Calculated properties

The reaction TiCl4 → TiCl3* + Cl* at a full inhibitor layer of acetylacetone (enol) (bound by Hacac → C5H7O2* + ½ H2; 3.4 per nm²) on bare TiN(100) (1.78 nm² cell, gas at 10 Pa) was studied in transition-state theory on r²SCAN+rVV10 (remark: not checked against measurements; the adsorbed precursor is ionized, so this holds only at about one per cell; with estimated vibrations), where its log10 of the prefactor of the reaction from the adsorbed state in s⁻¹ (250 °C) equals 11.1 and its log10 of the rate constant of the reaction from the adsorbed state in s⁻¹ (250 °C) equals -2.1.